Computed values

NbBiLi2O6 in R-3 by DFT (PBE) → hole mass (harmonic mean over directions) 2.236 m_e, shear modulus (Hill average) 74.19 GPa, Young's modulus (Hill average) 184.2 GPa, elastic constant C11 217.2 GPa, elastic constant C12 53.05 GPa
Ti2ZrBa3O9 in Amm2 by r2SCAN+D3(BJ)-ATM (remark: doubtful) → hole mass (harmonic mean over directions) 1.431 m_e
BeCd3Se2Te2 in P3m1 by DFT (PBE) → hole mass (harmonic mean over directions) 0.252 m_e
TaLi2AsO6 in R-3, at the lattice parameters of Li2TaNbO6 by revTPSS → hole mass (harmonic mean over directions) 5.753 m_e
AlGaAsSb in P3m1 by PBE+D3(BJ) (remark: doubtful: the gap is so narrow that the bands may be inverted) → hole mass (harmonic mean over directions) 0.132 m_e
Zn4CdMgS6 in R3m, -0.5% equibiaxial strain in (11-20) by DFT-LDA → hole mass (harmonic mean over directions) 0.551 m_e, energy relative to the unstrained cell 0.463 meV/atom, mean in-plane stress, positive in tension -0.624 GPa
ZnBi2Te4, sheet, +1.2% biaxial strain in its plane by DFT (PBE) → hole mass (harmonic mean over directions) 0.425 m_e, energy relative to the unstrained cell 1.760 meV/atom, mean in-plane stress, positive in tension 1.036 N/m
BiSeBr in Pnma, on the lattice of BiSBr by r2SCAN+D3(BJ) → hole mass (harmonic mean over directions) 0.550 m_e
yttrium orthoaluminate in Cm by DFT (PBE) → hole mass (harmonic mean over directions) 2.634 m_e
SbNbO4 in Cmmm by r2SCAN meta-GGA → hole mass (harmonic mean over directions) 0.830 m_e
Sn2CaSrO6 in P4/mmm by PBE+rVV10L (remark: doubtful) → hole mass (harmonic mean over directions) 0.995 m_e
CdCaBr4 in P2/m by PBE+D3(BJ) → hole mass (harmonic mean over directions) 1.020 m_e, shear modulus (Hill average) 8.43 GPa, Young's modulus (Hill average) 21.65 GPa, Poisson's ratio (Hill average) 0.284